First-principles data

crystal & space group & system & theory & remark & result \\
\hline
near-interface H interstitial in nitrided SiO$_{2}$/4H-SiC on the polar faces & - & 4.9 Å into the 4H-SiC from interface 1, the Si face, (0001), of 4H-SiC against nitrided SiO2, bonded to 1 C + 1 Si at charge +1, bonded to 2 Si at charge -1 & HSE06 hybrid DFT & one site in one model; a metastable level; this method missed its lab check; includes rebonding & optical charge-transition level from charge 0 to +1, relative to the 4H-SiC VBM -0.22 eV; lattice relaxation energy following the vertical 0 → +1 transition 2.98 eV; offset ΔQ of the potential energy minima in the configuration coordinate diagram, +1/0 4.2 amu^½ Å \\
H_i near the a-Al$_{2}$O$_{3}$/a-InGaZnO$_{4}$ interface & - & 4.5 Å from interface 1 in a-InGaZnO$_{4}$, bonded to 1 O for q = +1 and to 1 Ga for q = -1, E$_{F}$ at the VBM of a-InGaZnO$_{4}$, relative to H$_{2}$ molecules & HISS & one site in one model; its depth differs with its charge; not checked against measurements & formation energy for a defect charge of +1 -3.89 eV \\
titanium tin carbide MAX phase & - & r2SCAN-optimized geometry & r2SCAN meta-GGA & - & a-axis ρ₀λ figure of merit in the constant-mean-free-path approximation 10.4 ×10⁻¹⁶ Ω m²; resistivity–mean free path product for transport along c, constant-λ approximation 26.9 ×10⁻¹⁶ Ω m²; resistivity times electron mean free path (same λ for all states, from the directional mean of the conductivity) 13.1 ×10⁻¹⁶ Ω m² \\
gaseous Mg(iPr)Cl⁺ & - & doublet, cation of: chloro(isopropyl)magnesium & ωB97X-D3(BJ) & - & distance between the central Mg atom and a coordinating C atom 2.213 Å; magnesium–chlorine distance 2.126 Å; angle between the Mg–C and Mg–Cl bonds 169 degrees \\
wurtzite GaN & - & (0001) film at -2% biaxial strain & G0W0@r2SCAN on r2SCAN+rVV10 geometries & the same calculation in HSE06 missed its lab check & theoretical electronic band gap 3.72 eV \\
Si(100)-(2×1), with one H on each dimer atom & - & band of the bend of CH bonded to two C and Hf (mixed with the C-C stretch of CH bonded to two C and Hf; the highest in wavenumber of 6 such; 2 modes per cell) at the reacting site after the step Si-H* + HfCp(NMe2)3 → Si-Hf(C5H5)(NMe2)2* + HNMe2, 1.2 nm² cell & r2SCAN+rVV10 & the product may have lower forms & intensity-weighted harmonic frequency ΣI_iω_i/ΣI_i 1463 cm-1; vibrational wavenumber in the harmonic approximation with hydrogen exchanged for deuterium 1350 cm-1 \\
Si vacancy defect near the (001) Si/Si$_{3}$N$_{4}$ interface & - & 1.1 Å into the Si from interface 2, at a site bonded to 2 N + 2 Si, Fermi level at the VBM of Si, against Si & HISS & one site in one model; includes a wider rearrangement of the stack; not checked against measurements & formation energy for a defect charge of +2 1.34 eV; formation energy for a defect charge of 0 3.16 eV; formation energy for a defect charge of -1 3.85 eV; formation energy for a defect charge of -2 5.06 eV \\
(0001) surface of β-Si$_{3}$N$_{4}$ covered by 6.0 NH$_{2}$ and 6.0 NH per nm² & - & reaction N-H* + SiCl4 → N-SiCl3* + HCl (first ligand exchange), periodic surface cell, 1.50 nm² & transition-state theory on rev-vdW-DF2//r2SCAN+rVV10 & r2SCAN+rVV10 missed its lab check on barriers; a lower path may exist & log10 of the reaction rate per free site in s⁻¹ from the gas at 1 Torr and 100 °C 1.6; log10 of the reaction rate per free site in s⁻¹ from the gas at 1 Torr and 200 °C 1.3; log10 of the reaction rate per free site in s⁻¹ from the gas at 1 Torr and 300 °C 1.2; log10 of the reaction rate per free site in s⁻¹ from the gas at 1 Torr and 400 °C 1.1; common logarithm of the rate constant in s⁻¹ for the adsorbed reactant to cross the barrier at 100 °C 10.0; common logarithm of the rate constant in s⁻¹ for the adsorbed reactant to cross the barrier at 200 °C 10.6 \\
the gas-phase reaction Ga(iPr)Cl2 → GaCl2 + iPr & - & - & CCSD(T)//PBE0-D3(BJ) & not checked against measurements & enthalpy of bond dissociation at 298 K 291.9 kJ mol⁻¹ \\
SiO$_{2}$(0001) α-quartz slab, initially clean with siloxane termination, following replacement of oxygen by fluorine (1.4 O nm⁻², 2 F for each) & - & removal of one surface atom as SiF4(g), 1.44 nm^2 surface supercell & rev-vdW-DF2//r2SCAN+rVV10 & not checked against measurements; an upper bound & removal energy at the easiest site found, with any ligands taken from the surface 4.79 eV \\
gaseous CH2FCHF2⁺ & - & doublet, cation of: 1,1,2-trifluoroethane & ωB97X-D3(BJ) & - & Hirshfeld partial charge on each fluorine atom 0.05 e; CH$_{2}$ group charge (Hirshfeld) 0.43 e; CH group charge (Hirshfeld) 0.42 e; minimum Hirshfeld spin population on any F atom 0.10; highest Hirshfeld atomic spin density on any F atom 0.13; Hirshfeld spin on the CH$_{2}$ unit 0.36 \\
amorphous In-Zn oxide (In:Zn = 1:3) & - & O atom (bonded to 4 Zn; 3.56 Å from the defect) at interstitial H (charge +1; as a hydroxyl; nearest metals Zn at 2.3 Å, Zn at 2.4 Å, Zn at 2.5 Å, Zn at 2.6 Å and Zn at 2.7 Å) & HSE06 on r2SCAN geometries & such values missed their lab check; a learned potential made the glass & C_Q (e²qQ/h) of ¹⁷O -2.27 MHz \\
zinc-blende SiGe & F-43m & vacancy of Si next to interstitial F, an ordered alloy, net spin 2 μB at charge -1 and 1 μB at charge -2 & r2SCAN meta-GGA & the same atoms are lower as another defect; the spin is unsure; one charge would lose its carrier to a band; this method missed its lab check & (-/2-) charge transition level above the VBM 0.81 eV; (-/2-) charge transition level below the CBM -0.04 eV \\
bare Cu(111) surface & - & C atom (bonded to 2 O and C) of intact adsorbed CF3COOH, areal coverage of 1.14 per square nanometer & PBEsol ΔSCF on r2SCAN+rVV10 geometries & not checked against measurements & C 1s binding energy shift with respect to C bound to 2 O and another C in gaseous CF$_{3}$COOH (adsorbate-free surface's work function added) -3.62 eV \\
ordered Hf$_{0.5}$Zr$_{0.5}$O$_{2}$ & Pc, No. 7 & O vacancy, 2Hf+1Zr-coordinated O site (mean 2.11 Å), net spin polarization 0 μB in the +2 charge state and 1 μB in the +1 charge state & r2SCAN meta-GGA & this method missed its lab check & (2+/+) charge transition level above the VBM 2.95 eV; (2+/+) charge transition level below the CBM 1.51 eV \\
MgO (magnesium monoxide) & Fm-3m, No. 225 & Mg vacancy, charge -1, spin 1/2, about C4v symmetry, nucleus: O with 5 Mg at 1.99 to 2.06 Å, 3.06 Å from the atom with the most spin, mean of 4 alike & PBEsol on HSE06 geometries & HSE06, which gave the structure, may spread the hole too far & ¹⁷O isotropic hyperfine coupling constant -1.89 MHz; anisotropic ¹⁷O hyperfine coupling constant b (A∥ = a + 2b) -8.06 MHz; nuclear quadrupole coupling constant of ¹⁷O 0.96 MHz; spin density integrated over the atom's Voronoi cell 0.053 electrons \\
SbZr$_{2}$ & I4/mmm, No. 139 & r2SCAN-optimized geometry & r2SCAN meta-GGA & - & ballistic conductance per unit area across the (001) plane 0.271 ×10¹⁵ S/m²; ballistic conductance per unit area across the (100) plane 0.511 ×10¹⁵ S/m²; ballistic conductance per unit area across the (110) plane 0.461 ×10¹⁵ S/m²; ballistic conductance per unit area across the (101) plane 0.502 ×10¹⁵ S/m²; ballistic conductance per unit area across the (111) plane 0.459 ×10¹⁵ S/m² \\
pair of neutral Na and Rh atoms in vacuum & - & lowest unrestricted SCF solution located & scalar-relativistic r2SCAN & - & net unpaired electron count at an internuclear distance of 0.5 Å 0.00; net unpaired electron count at an internuclear distance of 0.8 Å 0.00; net unpaired electron count at an internuclear distance of 0.9 Å 0.00; net unpaired electron count at an internuclear distance of 1 Å 0.00; net unpaired electron count at an internuclear distance of 1.1 Å 0.00; net unpaired electron count at an internuclear distance of 1.2 Å 0.00 \\
pristine Ru(0001) & - & MoCl5 adsorbed on a full inhibitor layer of pyridine (bound by pyridine → pyridine*; 2.5 per nm²), less one molecule per cell,, simulation cell cross-section 1.57 nm² & transition-state theory on r2SCAN+rVV10 & not checked against measurements; with estimated vibrations & activation energy for molecular desorption from the Arrhenius equation at 400 °C 5.91 eV; log10 of the pre-exponential for desorption of the adsorbed molecule without reaction, in s⁻¹, at 400 °C 18.6; log10 of the rate coefficient for molecular desorption in s⁻¹ at 250 °C -38.3; log10 of the rate coefficient for molecular desorption in s⁻¹ at 400 °C -25.6; log10 of the rate coefficient for molecular desorption in s⁻¹ at 550 °C -17.6 \\
the reaction HCO* → CO* + H* on Al/Sc-terminated Al3Sc(111) & - & - & harmonic transition-state theory on optB88-vdW//rev-vdW-DF2 & the same calculation in rev-vdW-DF2 missed its lab check on barriers & decadic logarithm of the forward rate coefficient in s⁻¹ at 200 °C 5.2; decadic logarithm of the forward rate coefficient in s⁻¹ at 300 °C 6.9; decadic logarithm of the forward rate coefficient in s⁻¹ at 400 °C 8.0; base-10 logarithm of the per-site reverse rate constant in s⁻¹ at 300 °C and unit coverages 6.3 \\
polar orthorhombic (Pca21) HfO$_{2}$ with Al on 12.5% of the cation sites and Nb on 12.5% of the cation sites & - & cell relaxed to zero stress, single Hf$_{24}$Al$_{4}$Nb$_{4}$O$_{64}$ SQS, all units switched together via the tetragonal structure & HSE06 on r2SCAN+rVV10 geometries & not checked against measurements; the tetragonal structure is distorted & ferroelectric switching energy barrier 15.7 meV per formula unit \\
atomic H adsorbed on Mo(110) precovered with 7.1 F per nm² & - & 1.12 nm² cell & RPBE//rev-vdW-DF2 & the same calculation in rev-vdW-DF2 missed its lab check on clean surfaces & E$_{form}$ (ref. H$_{2}$(g)) -0.29 eV; coverage-induced change in adsorption energy from the clean surface (positive if weaker) 0.29 eV \\
a free-standing (-111) film of 6 cation layers cut from monoclinic (P21/c) ZrO2 & - & bare, doped with 1 Sr for Zr and 1 O vacancy per 44 Å² cell, dopants in the second cation layer & PBEsol on r2SCAN+rVV10 geometries & the same calculation in r2SCAN+rVV10 missed its lab check & segregation energy from the film's middle (negative if favorable) -0.410 eV per Sr \\
amorphous In-Ga-Zn oxide (In:Ga:Zn = 3:1:2) & - & O atom (of a hydroxyl; neighbours In at 2.17 Å (which has 5 O), In at 2.29 Å (5 O), In at 2.38 Å (5 O); H at 0.972 Å; 0.97 Å from the defect) at an O vacancy holding two H (charge +2; as one H on metal and a hydroxyl; the missing O was bonded to 4 In; nearest metals In at 2.0 Å, In at 2.2 Å, In at 2.3 Å, In at 2.5 Å and Ga at 3.5 Å) & LAK on r2SCAN geometries & such values missed their lab check; a learned potential made the glass; includes a lasting rearrangement of the glass & C_Q (e²qQ/h) of ¹⁷O -6.25 MHz; electric field gradient asymmetry parameter 0.31 \\
amorphous InGaZnO$_{4}$ surface with 6.9 OH groups per nm² & - & band of the O-H stretch of OH bonded to Ga (one mode per cell), supercell cross-section 1.2 nm² & rev-vdW-DF2 & one small patch, and a learned potential made the glass & avg. bond length (stretching bonds) 0.973 Å \\
reaction Ni(CO)* → Ni* + CO* on Ni-terminated δ-Ni2Si(100) (axes b < a < c) & - & - & harmonic transition-state theory on optB88-vdW//rev-vdW-DF2 & the same calculation in rev-vdW-DF2 missed its lab check on barriers & decadic logarithm of the forward rate coefficient in s⁻¹ at 200 °C 7.0; decadic logarithm of the forward rate coefficient in s⁻¹ at 300 °C 8.0; decadic logarithm of the forward rate coefficient in s⁻¹ at 400 °C 8.7; base-10 logarithm of the per-site reverse rate constant in s⁻¹ at 300 °C and unit coverages 8.3 \\
amorphous oxide with a metal composition of In:Ga:Zn = 1:2:1 & - & O atom (bonded to 1 In, 1 Ga and 1 Zn; 2.84 Å from the defect) at an O vacancy holding two H (charge +2; as one H on metal and a hydroxyl; the missing O was bonded to 1 In, 2 Ga and 1 Zn; nearest metals Ga at 1.7 Å, Ga at 2.2 Å, In at 2.4 Å, Zn at 2.5 Å and Zn at 3.6 Å) & LAK on r2SCAN geometries & such values missed their lab check; a learned potential made the glass & C_Q (e²qQ/h) of ¹⁷O 4.71 MHz \\
gaseous BH3(SMe2) & - & name: (dimethyl sulfide)trihydridoboron & ωB97M-V//ωB97X-D3(BJ) & - & energy change of the cation on relaxation from the neutral geometry -0.96 eV \\
ZrO$_{2}$ (zirconium(IV) oxide) & P4$_{2}$/nmc, No. 137 & interstitial Cr & r2SCAN with HSE06 band edges & a lower state may be missing; a charge may not be stable & ZPL (h⁺ capture at q = +2) 3.73 eV; structural relaxation energy after a defect of charge +2 captures a hole 0.95 eV; mean energy of the phonons coupled to hole capture by a centre of charge +2 62 meV; lower bound to the Huang-Rhys S factor for hole capture at a centre in charge state +2 15.2; classical nonradiative hole-trapping barrier (defect charge +2 before capture) 2.05 eV; emission FWHM at room temperature for hole capture in charge state +2 0.63 eV \\
aqueous cleavage of the Si-N bond of Si(NH2)3-NHSiH3 (a cluster model of silicon nitride) by NH2OH (by its O) & - & 3 extra explicit H2O, [etchant] = 1 M, associative pathway & r2SCAN-D4/SMD//B3LYP-D4 & this method missed its lab check; in ωB97M-V/SMD it lies below a neighboring minimum, so is no barrier from that side & ΔG of TS2 vs. separated reactants (H transfer, 25 °C) 34.4 kJ mol⁻¹ \\
the aqueous equilibrium [Pb(HO2)(H2O)4]⁺ + HO2⁻ ⇌ [Pb(HO2)(H2O2)(OH)] + 3 H2O & - & ligand, in any protonation state: peroxide & r2SCAN-D4/SMD//B3LYP-D4 with no outer waters & the same calculation in ωB97M-V/SMD missed its lab check; the method's mean absolute error on like measurements is 8.8 log units & log10 of the association constant at 25 °C 12.3 \\
gas-phase dissociation AsHEt⁻ → AsH⁻ + C2H5 & - & - & ωB97M-V//ωB97X-D3(BJ) & not checked against measurements & energy change on dissociation at 0 K 2.32 eV \\